First-principles data

- Al3SSe3 (space group R-3m): GGA-PBEsol bulk modulus 72 GPa
- La4Te3 (space group R-3m): HSE calculated band gap 0.00 eV
- MoReSe4, sheet, +0.5% uniaxial strain along a shortest lattice vector: r2SCAN+SOC work function 4.41 eV
- CoCu3Sn4 (space group P-3m1): r²SCAN formation energy 0.04 eV/atom
- ordered Mg0.5Cd0.25Zn0.25Te (space group Cm): rVV10 (remark: doubtful: it includes the strain energy of another functional's geometry) formation energy -0.62 eV/atom
- tetragonal AuBr3Cs perovskite, -0.8% (001) biaxial strain: r²SCAN strain normal to the (001) plane 0.240 %
- rock-salt SiC (space group Fm-3m): GFN1-xTB (tight binding) calculated smallest direct gap 6.025 eV [experimental value: SiC (cubic, F-43m): smallest direct gap = 6.0 eV (300 K)]
- InBO3 (indium borate) (space group R-3c), at the lattice parameters of FeBO3: r²SCAN calculated band gap 5.20 eV [experimental value: unstrained InBO3 (calcite type, R-3c): band gap = 5.3 eV (powder)]